Relaxed structures from a DFT study of interstitial H near the interface of SiO2 on the polar faces of Al0.25Ga0.75N

They can include metastable forms and reference structures, such as a clean host or a free molecule. Learned potentials proposed many of the starting structures, and made any amorphous part.

A periodic cell (Al40Ga118H13N150O146Si66, net moment 1 μB), relaxed in HSE06:
533
Lattice="11.0371 11.4701 0 -11.9201 11.4701 0 0.8757 -0.6175 24.9292" pbc="T T T"
N -2.993 7.168 0.531
N -9.174 8.835 0.454
N 2.313 8.827 0.469
N -3.414 18.643 0.475
N -6.852 11.063 0.606
N 4.631 11.059 0.593
N -2.069 4.156 0.701
N 3.301 5.711 0.731
N 0.166 6.442 0.723
N -6.062 7.934 0.709
N 5.431 7.928 0.695
N -2.508 15.618 0.686
N -5.674 16.358 0.746
N 2.857 17.179 0.732
N -0.271 17.908 0.716
N 5.8 16.358 0.762
N -1.155 21.032 0.848
N -1.098 1.133 0.938
N 1.041 3.393 0.864
N -0.719 9.555 0.862
N -3.692 10.324 0.882
N 7.794 10.321 0.851
N -10.03 11.886 0.879
N 1.453 11.882 0.879
N -1.54 12.595 0.939
N -4.689 13.371 0.878
N 6.792 13.373 0.878
N 0.6 14.855 0.856
N -7.779 14.161 0.959
N 3.698 14.154 0.957
Ga -7.385 9.301 1.232
Ga 4.106 9.296 1.226
Ga -3.882 16.872 1.241
Ga -1.616 19.18 1.229
Ga -3.447 5.396 1.277
Ga 1.928 7.025 1.284
Ga -1.18 7.706 1.256
Ga -4.262 8.512 1.333
Ga 7.232 8.507 1.3
Al -10.417 10.064 1.284
Al 1.061 10.059 1.287
Ga -8.168 12.318 1.329
Ga 3.313 12.31 1.326
Ga -0.758 16.161 1.344
Ga 1.487 18.5 1.274
Ga -2.457 2.392 1.417
Ga 2.797 3.969 1.437
Ga -0.317 4.697 1.357
Al 5.028 6.168 1.38
Al 9.498 10.854 1.438
Ga -5.125 11.556 1.371
Ga 6.359 11.552 1.353
Ga -2.899 13.857 1.413
Ga 2.354 15.434 1.433
Al 4.581 17.639 1.389
Al 0.6 1.655 1.467
Al -1.983 10.85 1.456
Al 0.159 13.118 1.465
Ga -6.004 14.638 1.505
Ga 5.471 14.635 1.509
N -1.192 7.718 3.231
N 7.176 8.481 3.248
N -7.36 9.229 3.231
N 4.121 9.226 3.222
N 1.115 9.979 3.204
N -3.871 16.916 3.23
N -1.63 19.19 3.207
N 0.676 21.454 3.202
N 0.64 1.647 3.329
N -0.296 4.694 3.299
N -3.432 5.448 3.259
N 5.018 6.216 3.279
N 1.983 7.012 3.265
N -4.309 8.483 3.276
N -2.02 10.79 3.326
N 9.462 10.796 3.309
N -5.136 11.558 3.317
N 6.345 11.559 3.301
N -8.18 12.327 3.296
N 3.297 12.322 3.294
N 0.197 13.109 3.326
N -0.738 16.156 3.286
N 4.576 17.688 3.287
N 1.544 18.483 3.258
N 2.82 3.998 3.368
N -2.934 13.872 3.354
N 8.548 13.879 3.358
N -5.999 14.673 3.414
N 5.478 14.675 3.417
N 2.378 15.465 3.365
Ga -2.071 4.213 3.937
Al 3.272 5.75 3.915
Ga 0.18 6.483 3.894
Ga -2.953 7.221 3.909
Al -6.045 7.988 3.875
Al 5.439 7.987 3.859
Al 2.398 8.758 3.886
Ga -0.68 9.498 3.876
Ga -3.806 10.274 3.926
Ga 7.677 10.274 3.9
Ga -6.894 11.021 3.928
Ga 4.588 11.018 3.919
Ga -9.957 11.799 3.877
Ga 1.519 11.791 3.88
Ga -1.582 12.591 3.935
Ga 9.898 12.595 3.931
Ga 3.692 14.123 3.949
Ga 0.601 14.901 3.947
Ga -2.516 15.677 3.922
Al -5.584 16.444 3.912
Al 5.89 16.445 3.928
Al 2.833 17.217 3.911
Ga -0.262 17.948 3.869
Ga -3.39 18.687 3.879
Al 1.956 20.228 3.885
Ga -1.122 20.97 3.856
Ga 1.043 3.441 3.954
Ga -4.698 13.343 3.973
Ga 6.782 13.345 3.964
Ga -7.786 14.128 3.954
N 3.244 5.76 5.816
N -6.047 8.026 5.783
N 5.438 8.025 5.768
N 2.424 8.74 5.808
N -0.681 9.509 5.822
N -9.964 11.814 5.82
N 1.51 11.802 5.823
N -5.573 16.438 5.804
N 5.902 16.444 5.821
N 2.809 17.225 5.811
N -0.233 17.916 5.841
N -3.371 18.709 5.827
N 1.981 20.209 5.81
N -1.122 20.982 5.805
N 1.011 3.45 5.884
N -2.014 4.222 5.881
N 0.21 6.456 5.868
N -2.936 7.247 5.86
N -3.838 10.308 5.881
N 7.65 10.312 5.853
N -6.866 11.009 5.89
N 4.618 11.008 5.882
N -1.584 12.579 5.867
N 9.898 12.587 5.866
N -4.713 13.308 5.905
N 6.77 13.315 5.895
N -7.792 14.123 5.892
N 3.689 14.118 5.885
N 0.571 14.907 5.875
N -2.461 15.68 5.867
Al 1.95 6.996 6.441
Al 4.16 9.25 6.443
Ga 9.454 10.782 6.434
Ga 8.558 13.876 6.449
Ga 2.354 15.427 6.449
Al -0.718 16.161 6.444
Al 1.506 18.451 6.416
Ga -1.593 19.207 6.438
Ga 0.639 21.506 6.445
Ga 0.641 1.629 6.468
Ga 2.794 3.965 6.463
Al -0.273 4.704 6.471
Ga -3.381 5.465 6.524
Ga 5.03 6.239 6.478
Ga -1.154 7.743 6.477
Ga -4.287 8.507 6.501
Ga 7.207 8.507 6.459
Al -7.317 9.254 6.451
Ga 1.08 10.024 6.471
Ga -2.026 10.777 6.454
Al -5.138 11.556 6.485
Al 6.351 11.56 6.458
Ga -8.206 12.313 6.481
Ga 3.268 12.309 6.471
Ga 0.193 13.084 6.474
Ga -2.921 13.863 6.454
Ga -6.006 14.657 6.483
Ga 5.473 14.657 6.483
Ga -3.822 16.931 6.504
Ga 4.587 17.717 6.5
N 1.962 6.99 8.35
N 6.363 11.584 8.346
N -0.716 16.131 8.326
N 1.513 18.432 8.319
N 0.679 1.587 8.41
N 2.824 3.927 8.398
N -0.268 4.678 8.359
N -1.177 7.767 8.421
N 7.19 8.482 8.412
N -7.277 9.231 8.364
N 4.212 9.224 8.353
N -10.379 10.1 8.409
N 1.097 10.081 8.433
N -2.017 10.761 8.388
N 9.471 10.772 8.377
N -5.142 11.575 8.379
N -8.231 12.357 8.434
N 3.241 12.353 8.421
N 0.228 13.037 8.415
N -2.925 13.849 8.371
N 8.555 13.871 8.366
N -6.036 14.695 8.436
N 5.444 14.696 8.437
N 2.386 15.389 8.381
N -1.608 19.232 8.382
N -3.424 5.444 8.476
N -6.397 6.245 8.491
N 5.085 6.227 8.456
N -4.325 8.48 8.463
N -3.863 16.911 8.457
Ga 9.895 12.595 8.93
Al 3.692 14.144 8.921
Al -7.788 14.151 8.933
Ga -0.296 17.922 8.924
Ga 1.965 20.231 8.907
Ga -2.039 4.175 9.028
Ga 3.298 5.697 9.027
Ga 0.156 6.476 8.966
Ga 2.425 8.784 8.988
Ga -3.799 10.28 8.998
Ga 7.68 10.281 8.967
Ga -6.901 11.043 9.021
Ga 4.6 11.05 8.966
Ga -1.592 12.566 8.97
Ga -4.696 13.377 9.013
Ga 6.79 13.381 9.011
Ga 0.611 14.852 9.025
Ga -2.483 15.629 9.002
Ga 2.858 17.15 9.02
Ga -1.102 20.994 9.031
Ga 1.051 3.393 9.059
Ga -2.943 7.241 9.108
Al -6.034 8.005 9.149
Al 5.488 7.981 9.069
Ga -0.672 9.535 9.096
Al -9.945 11.846 9.052
Al 1.528 11.822 9.06
Al -5.581 16.417 9.121
Al 5.896 16.421 9.134
Ga -3.369 18.705 9.079
N 9.877 12.615 10.83
N -7.821 14.198 10.767
N 3.66 14.186 10.757
N -0.253 17.945 10.847
N 1.941 20.157 10.844
N -2.021 4.113 10.943
N 0.21 6.51 10.893
N -3.771 10.29 10.915
N 7.733 10.294 10.901
N 4.602 11.047 10.921
N -1.606 12.584 10.872
N -2.466 15.568 10.911
N 1.001 3.301 11.017
N 3.233 5.735 11.004
N -2.93 7.24 11.045
N 5.49 8.006 10.993
N 2.46 8.737 10.961
N -6.938 11.024 11.007
N 1.556 11.838 11.007
N -9.919 11.865 11.014
N -4.657 13.381 10.963
N 6.837 13.388 10.964
N 0.57 14.775 10.968
N 2.785 17.187 11
N -3.323 18.702 11.018
N -1.05 21.036 11.029
N -6.118 8.075 11.142
N -0.634 9.576 11.074
N -5.588 16.392 11.091
N 5.882 16.398 11.096
Al 1.934 6.996 11.221
Al 1.463 18.419 11.152
Ga 9.495 10.838 11.36
Ga 3.366 12.436 11.411
Ga -0.256 4.693 11.542
Ga -2.026 10.824 11.529
Ga -5.113 11.578 11.504
Ga 6.388 11.589 11.509
Ga -8.102 12.476 11.505
Al -2.887 13.835 11.537
Al 8.596 13.841 11.547
Ga -0.703 16.133 11.506
Al 0.54 1.517 11.588
Ga 2.772 3.903 11.638
Ga 7.286 8.523 11.649
Al -7.515 9.333 11.644
Al 4.202 9.286 11.551
Ga -10.274 10.049 11.567
Al 0.125 13.007 11.551
Ga -6.089 14.546 11.561
Ga 5.388 14.544 11.561
Ga 2.326 15.352 11.629
Ga -3.737 16.87 11.63
Ga -3.31 5.41 11.66
Ga -1.129 7.751 11.744
Ga -4.242 8.541 11.682
Ga 1.169 10.041 11.725
Ga -1.543 19.198 11.715
Ga 5.004 6.23 11.765
Ga 4.542 17.683 11.8
O -6.893 13.448 13.024
O 4.641 13.478 13.021
O 0.107 0.77 13.136
O -8.789 9.73 13.103
H 2.84 3.812 13.163
O -0.215 12.476 13.176
O 8.834 13.522 13.23
O -2.63 13.613 13.233
H 2.38 15.271 13.154
O -0.556 16.598 13.247
H -1.322 19.339 13.231
O -0.136 5.171 13.282
H -0.992 7.843 13.269
O 6.394 11.306 13.281
O -4.99 11.414 13.276
O -2.828 5.254 13.391
O 7.497 8.871 13.434
O -3.245 16.714 13.354
O -3.958 8.934 13.45
O 1.683 9.76 13.497
O 4.899 6.193 13.604
O 4.502 17.529 13.633
O -2.399 11.055 13.711
H 4.38 10.037 13.808
Si -1.636 12.571 13.938
Si -3.98 10.43 14.022
O 8.931 11.014 14.024
Si 9.768 12.46 13.995
Si 7.399 10.339 14.074
Si -1.443 5.258 14.203
Si -1.861 16.695 14.168
O 3.096 7.749 14.634
Si -6.765 13.748 14.632
Si 4.71 13.777 14.62
Si 2.521 9.239 14.733
Si -8.478 9.282 14.685
O 4.008 10.189 14.749
O -5.595 14.896 14.741
O 2.799 19.168 14.666
O 5.878 14.907 14.793
Si 4.036 6.436 14.937
O -7.084 10.036 14.917
Si 3.66 17.823 14.973
O 3.232 14.185 15.128
O -1.86 18.013 15.144
O -1.362 4.013 15.225
O 2.949 5.254 15.198
O -1.451 6.563 15.203
O -8.227 14.208 15.156
O -1.799 15.473 15.216
O 2.513 16.695 15.237
O -0.841 1.471 15.475
O 6.605 10.285 15.525
O -4.558 10.509 15.544
O -6.353 12.493 15.547
O 5.097 12.486 15.521
O -1.331 12.931 15.483
O 1.117 3.262 15.662
O 0.665 14.71 15.714
Si 2.644 3.783 15.805
O -9.595 9.582 15.816
Si -6.107 10.929 15.843
Si 5.159 10.924 15.823
Si 2.199 15.219 15.822
O -4.233 17.083 15.84
O -3.786 5.601 15.919
Si -0.443 2.962 15.996
Si -0.905 14.421 16.013
Si -4.87 15.577 16.03
Si 6.629 15.557 16.08
O 1.875 9.499 16.158
Si -3.025 18.141 16.235
Si -2.589 6.668 16.326
O 4.933 6.655 16.316
O -6.484 6.551 16.354
O 8.604 8.273 16.444
O -2.911 8.255 16.601
O -1.016 21.117 16.58
O -0.644 9.647 16.737
O -3.869 14.516 16.724
O 7.656 14.486 16.709
O -6.085 15.799 17.082
Si 0.497 20.873 17.137
O 5.448 15.723 17.179
Si 9.448 9.398 17.261
O -6.572 10.579 17.342
O 4.56 10.554 17.257
O 2.887 3.856 17.377
Si -2.098 9.397 17.428
Si 0.827 9.371 17.376
O 2.512 15.249 17.385
O 8.563 10.743 17.492
O -0.903 3.041 17.565
Si 5.498 5.814 17.624
O -1.381 14.523 17.571
O -2.97 10.738 17.688
Si 5.094 17.216 17.691
O -2.537 17.659 17.701
O -2.069 6.161 17.775
O 0.608 19.414 17.88
Si -2.461 2.949 18.049
O 0.923 7.9 18.07
Si -2.94 14.455 18.06
O -10.123 10.546 18.228
O 6.838 6.314 18.443
O 1.255 10.525 18.436
O -4.616 6.255 18.524
O 4.318 5.662 18.71
Si 2.626 16.068 18.75
Si 3.075 4.619 18.762
Si 4.78 10.989 18.822
Si 7.928 11.473 18.817
O 8.328 13.024 18.802
O 3.891 17.085 18.751
O -2.086 20.409 18.769
Si -3.107 5.744 18.947
O -1.66 8.964 18.933
Si -6.605 11.015 18.895
O 6.342 11.322 18.908
O -3.146 13.083 18.867
O 1.319 17.003 18.944
Si -3.576 17.273 18.881
Si -3.531 11.532 19.006
O -3.429 15.662 19.039
O -2.951 4.129 19.061
O 1.771 5.521 19.084
O -7.501 12.358 19.067
O 3.943 12.351 19.102
O -5.097 11.406 19.242
Si 0.885 18.534 19.241
Si 1.308 7.034 19.399
O 3.362 3.411 19.782
O -7.126 9.742 19.77
O 4.356 9.726 19.758
Si -10.319 11.089 19.758
O 2.856 14.886 19.815
O 2.062 1.152 19.991
Si 1.152 11.096 19.953
O 2.116 19.252 19.996
O 2.541 7.807 20.093
Si 9.861 9.857 20.111
O 8.527 10.752 20.139
O 11.087 10.902 20.149
O 1.601 12.638 20.109
Si -8.375 13.306 20.064
Si 3.086 13.319 20.108
O -3.089 17.99 20.238
O -0.415 18.386 20.217
O -2.631 6.443 20.317
Si -1.616 9.86 20.291
O -2.881 10.843 20.321
O 0.036 6.87 20.395
O -0.357 10.854 20.439
Si -8.287 9.089 20.699
Si 3.231 9.102 20.761
O -9.453 10.207 20.795
O 2.123 10.263 20.931
Si -1.805 18.615 21.004
Si -1.385 7.103 21.111
O -1.974 20.209 21.254
O -1.59 8.687 21.379
O -7.584 13.336 21.468
O 3.927 13.372 21.481
O -6.136 11.208 22.108
O 5.37 11.223 22.085
O -7.876 8.648 22.212
O 3.662 8.66 22.267
O -1.863 17.944 22.508
O -1.433 6.446 22.614
Si -6.68 12.629 22.584
Si 4.813 12.632 22.588
O 5.362 4.209 23.23
O -5.364 8.636 23.182
O 6.157 8.637 23.177
O 4.918 15.675 23.237
O 0 4.291 23.299
O 1.584 7.303 23.267
O -0.454 15.778 23.285
O 1.111 18.785 23.269
O -1.263 1.925 23.396
O -2.697 4.101 23.412
O 2.767 4.697 23.362
O -4.106 6.244 23.434
O 7.4 6.258 23.401
O -5.488 13.417 23.353
O -1.686 13.387 23.383
O 5.994 13.417 23.375
O -3.135 15.56 23.39
O 2.32 16.165 23.357
O 1.555 0.874 23.52
Ga -5.461 10.376 23.545
Ga 6.031 10.377 23.529
O 1.113 12.318 23.515
O 4.679 6.617 23.562
O -2.793 8.315 23.645
O 8.74 8.334 23.577
Si 2.727 8.364 23.582
O 10.347 10.349 23.635
O -3.715 10.896 23.603
O 7.775 10.907 23.582
O 4.22 18.087 23.564
Si 2.264 19.845 23.555
Ga 1.206 5.566 23.699
Si -2.556 6.73 23.736
O 2.028 9.843 23.719
O -9.445 9.867 23.691
O -1.149 10.327 23.652
O -7.793 12.144 23.735
O 3.691 12.117 23.719
Ga -4.899 15.184 23.724
Ga 6.577 15.192 23.74
Ga 0.763 17.04 23.692
Si -2.964 18.218 23.665
Si -1.263 3.467 23.814
Si -1.702 14.929 23.799
Ga -0.19 0.594 23.889
Si 4.214 5.079 23.861
Si -5.345 7.239 23.865
Si 6.155 7.236 23.851
Ga -0.634 12.043 23.888
Si 3.767 16.546 23.862
Si -2.619 9.845 24.046
Si 8.877 9.857 24.013
Si -9.191 11.419 24.052
Si 2.291 11.402 24.05
H 1.944 2.759 24.77
H 0.1 9.034 24.773
H -3.849 12.716 24.784
H 7.634 12.728 24.784
H 1.507 14.219 24.763
H -0.332 20.515 24.758
H -6.815 13.575 24.875
H 4.671 13.571 24.874
